formula & symmetry & system & theory & remark & result \\
\hline
individual Ru ad-atom on Ru(0001) whose topmost layer has one in four atoms replaced by Cr & - & - & transition-state theory on PBEsol & not checked against measurements; functionals disagree on its spin; the added element's arrangement is assumed & rate per path of hopping in the easiest direction (25 °C) 0.00037 s⁻¹; rate per path of hopping in the easiest direction (100 °C) 0.57 s⁻¹; rate per path of hopping in the easiest direction (250 °C) 2500 s⁻¹; rate per path of hopping in the easiest direction (400 °C) 250000 s⁻¹ \\
α-quartz SiO2(0001) with 9.7 geminal silanols per nm² & - & etch step (*O)SiF3 + HF(g) → *OH + SiF4(g) (HF breaking the last Si-O back bond; once the site has reacted with 1 HF), 1.44 nm² cell & ωB97M-V//r2SCAN+rVV10 with a CCSD(T) cluster correction & not checked against measurements & adsorption energy before reaction (negative if bound) -0.44 eV; reaction energy (from the separated reactants to the separated products) -0.23 eV; reaction energy (from the separated reactants to the adsorbed products, before desorption) -0.54 eV; desorption energy of the gaseous product 0.32 eV \\
gas-phase silylation Ir(acac)(CO)2 + SiH2Cl2 → Ir(SiHCl2)(CO)2 + Hacac & - & Hacac: acetylacetone (enol), acac: acetylacetonate & PW6B95-D3(BJ)//ωB97X-D3(BJ) & not checked against measurements & reaction enthalpy at 298 K 100.6 kJ/mol \\
wurtzite AlN with Nd on 4.17% of the cation sites & - & stress-free, one quasi-random Al46Nd2N48 cell & DFT-LDA & not checked against measurements & lattice constant a 3.120 Å; lattice constant c 4.989 Å \\
free-standing (001) slab of monoclinic (P21/c) HfO$_{2}$ with 6 cation layers & - & H$_{2}$O adsorbed on both faces, 2 per 26 Å² on each & r2SCAN on r2SCAN+rVV10 geometries & the same calculation in r2SCAN+rVV10 missed its lab check & surface energy (mean of both faces, relative to the crystal and free H2O at 0 K) -0.08 J/m2; energy change from the bare film (per H2O taken up, negative if favorable) -1.523 eV \\
gaseous GaBr2 & - & - & ωB97M-V//PBE0-D3(BJ) & - & ground-state spin multiplicity 2 \\
Ir & Fm-3m & B migration by the interstitial mechanism, under 1 bar each of B2H6 and H2, as if the solution stayed dilute and no compound formed & PBEsol + harmonic transition-state theory on rescaled r2SCAN geometries and vibrations & the same calculation in r2SCAN missed its lab check on diffusivities & log10 of the permeability in atoms/(m s) (100 °C) -17.6; log10 of the permeability in atoms/(m s) (400 °C) 2.6 \\
hydrogen-passivated (2×1) reconstruction of the silicon (001) surface, outside the reaction site & - & reaction CH3* + H* → CH4(g) (recombinative desorption) at facing atoms of two dimer rows (Ge-CH3 and Ge-H), 2.36 nm² simulation cell & transition-state theory on RPBE//r2SCAN+rVV10 & r2SCAN+rVV10 missed its lab check on barriers; a state with two lone dangling bonds may have a lower, spin-polarized form & log10 of the rate constant of crossing the barrier in s⁻¹ (from the start of the path, 400 °C) -3.3; log10 of the rate constant of crossing the barrier in s⁻¹ (from the start of the path, 600 °C) 0.5; log10 of the rate constant of crossing the barrier in s⁻¹ (from the start of the path, 800 °C) 2.9; log10 of the rate constant of crossing the barrier in s⁻¹ (from the start of the path, 1000 °C) 4.5 \\
SiI2OC(CH3)(CHC(CH3)(O)) adsorbed on Ru/Si-terminated CsCl-type RuSi(110) & - & - & rev-vdW-DF2 & - & net Bader charge on the adsorbate -0.24 e; work function change on adsorption (one adsorbate per 1.7 nm²) -0.60 eV; highest harmonic wavenumber of the adsorbate 3059 cm-1 \\
N4 Si3 & P6$_{3}$/m & (11$\bar{2}$0) slab, β-Si3N4-type structure, 19.0 Å slab, relaxed in the 1×1 cell, a cut that shares one atomic plane's atoms between the two sides, with N outermost on both sides, for the outermost N atom & r²SCAN & - & outward displacement from the bulk site -0.23 Å; lateral displacement from the bulk site 0.73 Å; Bader charge -2.15 e; shortest N-Si distance 1.585 Å \\
solution-phase oxidation by HO$_{2}$⁻ of the Si–Si linkage in Si(OH)$_{3}$–SiH$_{3}$ (a cluster mimicking silicon, with water as solvent) & - & non-concerted oxidation, 1 mol dm⁻³ etchant, no further explicit water molecules & DLPNO-CCSD(T)/CBS//B3LYP-D4 plus ωB97M-V/SMD solvation & this method missed its lab check; with so few waters the separated reactants lie too high, so the etchant seems too reactive & Gibbs energy barrier at 25 °C (largest rise from the reactants or any minimum reached first) 34.5 kJ/mol; log10 of the Eyring rate per bond in s⁻¹ (25 °C, 1 mol/L of etchant) 6.7 \\
thermal ALD of Al$_{3}$Ti on Al-terminated Al$_{3}$Ti(110) using TiCl$_{4}$, AlI$_{3}$ and H$_{2}$ in sequence & - & doses: 10 Pa for 2 s then 100 Pa for 10 s then 100 Pa for 10 s, with 5 s purges & a mean-field microkinetic model on rev-vdW-DF2 (worse than guessing on published processes) & this model missed its lab check; no growth of Al3Ti; that may be false, as this functional puts deposition too far uphill; not yet steady & net Al growth per cycle (100 °C) -0.022 atoms/nm²; net Ti growth per cycle (100 °C) 0.016 atoms/nm² \\
Si3Ge (P-4m2) with N on 12.5% of the Ge sites (1.5×10²¹ cm⁻³) & - & ordered alloy, periodic array of neutral dopants, at the undoped r2SCAN lattice, site symmetry m, no spin-orbit coupling & HSE06 on r2SCAN geometries & not checked against measurements; another form is close in energy, and other methods may prefer it; the conduction band edge is ill-defined & shift on doping of the lowest level into which the conduction band edge splits (majority spin) -1.450 eV; spectral weight of the lowest level into which the conduction band edge splits (majority spin) 16 %; shift on doping of the second-lowest level into which the conduction band edge splits (majority spin) -0.789 eV; spectral weight of the second-lowest level into which the conduction band edge splits (majority spin) 8 %; shift on doping of the third-lowest level into which the conduction band edge splits (majority spin) 0.110 eV; spectral weight of the third-lowest level into which the conduction band edge splits (majority spin) 50 % \\
hafnon (HfSiO$_{4}$) & - & substitutional In impurity at the Si site, under the most favourable growth conditions for the dopant, Δμ_In = -2.98 eV and Δμ_Si = -7.1 eV relative to the elemental phases & r2SCAN with HSE06 band edges + a polaron self-interaction correction & not converged with the cell's size; not checked against measurements & formation energy with Fermi level at valence band top (charge 0) 4.63 eV \\
the gas-phase dissociative electron attachment e⁻ + AlMe2(OCH2CF3) → AlMe(OCH2CF3)⁻ + CH3 & - & - & PBE0-D3(BJ)//ωB97X-D3(BJ) & not checked against measurements & thermochemical threshold energy at 0 K 2.05 eV \\
isolated system of one neutral lithium atom and one neutral lutetium atom & - & b = 0 trajectory on the lowest electronic state found, as a function of relative translational energy & scalar-relativistic CCSD(T) & not checked against measurements & distance of closest approach (at 1000 eV) 0.3434 Å; distance of closest approach (at 3000 eV) 0.2167 Å \\
aqueous Si-Sn scission with HF as the etching species (SiF$_{3}$-SnH$_{3}$ cluster for SiGeSn) & - & 3 extra explicit H2O, [etchant] = 1 M, associative pathway & ωB97M-V/C-PCM//B3LYP-D4 & this method missed its lab check & Gibbs energy barrier at 25 °C (largest rise from the reactants or any minimum reached first) 66.5 kJ/mol; log10 of the Eyring rate per bond in s⁻¹ (25 °C, 1 mol/L of etchant) 1.1 \\
bare W(110) & - & surface W atom (bonded to H and 10 W; level with the adsorbate-free surface's top heavy atom) beside intact adsorbed SiMe3(NHSiMe3), coverage 0.88 per nm² & PBEsol ΔSCF on r2SCAN+rVV10 geometries & its lab check passed, but had no case like this; at best metastable, as a reacted form is lower & core-level W 4f7/2 binding energy (from the Fermi level, calibrated to one measured line) 31.18 eV; core-level W 4f7/2 binding-energy shift (relative to the substrate's own line) -0.21 eV \\
polar orthorhombic ZrO$_{2}$ with Ti substituting for 6.25% of the cations & - & uniform switching through the tetragonal structure, (001) film, ε$_{biax}$ = -1%, one quasirandom Zr$_{30}$Ti$_{2}$O$_{64}$ cell & r2SCAN+rVV10 & not checked against measurements & switching barrier 43.3 meV per formula unit; energy of the reversed state relative to the start, with the dopants left in place 2.6 meV per formula unit; spontaneous polarization (half the charge switched along c) 57.3 μC/cm² \\
reaction cyclo[CCHCHCHCH]* → CHCHCHCHC* on Si-terminated C54-TiSi2(111) & - & - & RPBE//rev-vdW-DF2 & the surface itself rearranges & activation barrier from the adsorbed reactant 1.41 eV \\
initial complex formed between TaI$_{5}$ and CH$_{3}$OH in the gas phase before protolytic cleavage to Ta(CH$_{3}$O)I$_{4}$ and HI & - & spin-zero state & ωB97X-D3(BJ) & - & Ta-I distance (bond that the reaction breaks) 2.70 Å; Ta-I Mayer bond order (bond that the reaction breaks) 1.10; H-O distance (bond that the reaction breaks) 0.97 Å; H-O Mayer bond order (bond that the reaction breaks) 0.91; Ta-O distance (bond that the reaction forms) 2.30 Å; Ta-O Mayer bond order (bond that the reaction forms) 0.34 \\
L21 LuCu$_{2}$In & - & - & r2SCAN + SOC & not checked against measurements & Fermi surface area summed over both spins 22.2 Å⁻²; mean Fermi velocity 7.86 ×10⁵ m/s; density of states at the Fermi level 0.338 states/(eV atom) \\
Si(CH$_{3}$)(N(C(CH$_{3}$)(NCH$_{3}$))(CH$_{3}$))* on Ni(111) & - & - & rev-vdW-DF2 & - & net Bader charge on the adsorbate 0.40 e; work function change on adsorption (one adsorbate per 0.85 nm²) -1.99 eV; highest harmonic wavenumber of the adsorbate 3077 cm-1 \\
w-GaN:Sc with Sc at 25% of cation sites, located in every other (0001) cation plane & - & Ga$_{36}$Sc$_{12}$N$_{48}$ cell at its equilibrium lattice parameters & GGA-PBEsol & - & lattice constant a 3.264 Å; lattice constant c 5.222 Å \\